{"formula": "hexagonal Gd2O3", "case": "-3% [11-20] uniaxial strain", "xc": "DFT-PBEsol", "mean transverse strain ε_trans [%]": 1.512}
{"formula": "Cs2InBiBrCl5", "sg": "I4mm", "case": "-1.5% uniaxial strain along [001]", "xc": "DFT-PBE", "mean transverse strain ε_trans [%]": 0.164}
{"formula": "Sb2SeTe2", "sg": "R3m", "case": "-1% [11-20] uniaxial strain", "xc": "r²SCAN+D3(BJ)", "mean transverse strain ε_trans [%]": 0.341}
{"formula": "CeAuSn", "sg": "P63mc", "case": "+1% [0001] uniaxial strain", "xc": "DFT-PBEsol", "mean transverse strain ε_trans [%]": -0.239}
{"formula": "Pt2CuAl", "sg": "P4/mmm", "case": "+1.5% [110] uniaxial strain", "xc": "DFT (LDA)", "mean transverse strain ε_trans [%]": -0.502}
{"formula": "CoIr2Si6", "sg": "P-3m1", "case": "-1% [1-100] uniaxial strain", "xc": "DFT-PBE", "mean transverse strain ε_trans [%]": 0.382}
{"formula": "TaW2MoS8", "sg": "P3m1", "case": "+3% [1-100] uniaxial strain", "xc": "r²SCAN+D3(BJ)", "mean transverse strain ε_trans [%]": -0.545}
{"formula": "TiTaC2", "sg": "R-3m", "case": "-1% [0001] uniaxial strain", "xc": "DFT-PBEsol", "mean transverse strain ε_trans [%]": 0.240}
{"formula": "Co2Ag3Cu11", "sg": "P3m1", "case": "-0.8% [0001] uniaxial strain", "xc": "DFT (LDA)", "mean transverse strain ε_trans [%]": 0.220}
{"formula": "ScInN2", "sg": "P-6m2", "case": "+2.4% [0001] uniaxial strain", "xc": "DFT-PBEsol", "mean transverse strain ε_trans [%]": -0.604}
{"formula": "Pb2ZrTiO6", "sg": "P4mm", "case": "-3% [001] uniaxial strain", "xc": "DFT-PBE", "mean transverse strain ε_trans [%]": 0.733}
{"formula": "K2PdC2", "sg": "P-3m1", "case": "+2.4% [0001] uniaxial strain", "xc": "DFT-PBE", "mean transverse strain ε_trans [%]": -0.488}
{"formula": "Ge2Au2Te5", "sg": "P-3m1", "case": "-1.6% [1-100] uniaxial strain", "xc": "rev-vdW-DF2", "mean transverse strain ε_trans [%]": 0.578}
{"formula": "WN", "sg": "P63mc", "case": "+1% [0001] uniaxial strain", "xc": "DFT-PBEsol", "mean transverse strain ε_trans [%]": -0.333}
{"formula": "TiVO4", "sg": "I-4m2", "case": "+0.5% [001] uniaxial strain", "xc": "DFT-PBE", "mean transverse strain ε_trans [%]": -0.141}
{"formula": "MnFe2Ni2", "sg": "I4mm", "case": "+2% uniaxial strain along [001]", "xc": "DFT-PBE", "mean transverse strain ε_trans [%]": -0.661}
{"formula": "Bi3Sb2Te5", "sg": "R-3m", "case": "+2% [0001] uniaxial strain", "xc": "DFT-PBEsol", "mean transverse strain ε_trans [%]": -0.600}
{"formula": "HfZrN2", "sg": "P-6m2", "case": "+2.4% [0001] uniaxial strain", "xc": "DFT-PBE", "mean transverse strain ε_trans [%]": -0.417}
{"formula": "RhCo3Ni4Al8", "sg": "P4/mmm", "case": "+2.4% [001] uniaxial strain", "xc": "DFT (LDA)", "mean transverse strain ε_trans [%]": -0.991}
{"formula": "MgZnO2", "sg": "P4/mmm", "case": "-0.8% [110] uniaxial strain", "xc": "DFT-PBE", "mean transverse strain ε_trans [%]": 0.265}
{"formula": "Na2PF", "sg": "P3", "case": "+0.75% uniaxial strain along [0001]", "xc": "DFT-PBEsol", "mean transverse strain ε_trans [%]": -0.302}
{"formula": "TlInClBr", "sg": "P4mm", "case": "-1% uniaxial strain along [001]", "xc": "DFT-PBE", "mean transverse strain ε_trans [%]": 0.093}
{"formula": "Li4Mg2PbSn", "sg": "R-3m", "case": "+3% [0001] uniaxial strain", "xc": "DFT-PBE", "mean transverse strain ε_trans [%]": -0.141}
{"formula": "ZrTiN2", "sg": "P4/mmm", "case": "+0.5% [001] uniaxial strain", "xc": "DFT-PBE", "mean transverse strain ε_trans [%]": -0.101}
{"formula": "MoVS4", "sg": "P-6m2", "case": "+1% [1-100] uniaxial strain", "xc": "rev-vdW-DF2", "mean transverse strain ε_trans [%]": -0.199}
{"formula": "Zn2SiO4", "sg": "I-42d", "case": "+2.4% [001] uniaxial strain", "xc": "DFT-PBEsol", "mean transverse strain ε_trans [%]": -1.003}
{"formula": "Ga3PSb2", "sg": "P3m1", "case": "+1% uniaxial strain along [11-20]", "xc": "DFT-PBEsol", "mean transverse strain ε_trans [%]": -0.249}
{"formula": "AlGaO3", "sg": "R3c", "case": "-0.5% [0001] uniaxial strain", "xc": "DFT-PBEsol", "remark": "doubtful", "mean transverse strain ε_trans [%]": 0.105}
{"formula": "TaNi3Cu3Ga", "sg": "Pmmm", "case": "-0.8% [100] uniaxial strain", "xc": "DFT-PBEsol", "remark": "doubtful", "mean transverse strain ε_trans [%]": 0.365}
{"formula": "Nb7Co6 mu phase", "case": "+1% [0001] uniaxial strain", "xc": "DFT-PBEsol", "mean transverse strain ε_trans [%]": -0.288}
{"formula": "Sn3SiGe4", "sg": "P3m1", "case": "+3% uniaxial strain along [0001]", "xc": "DFT-PBE", "mean transverse strain ε_trans [%]": -0.571}
{"formula": "Ta2Si3C5", "sg": "P3m1", "case": "-0.75% [0001] uniaxial strain", "xc": "DFT-PBE", "mean transverse strain ε_trans [%]": 0.183}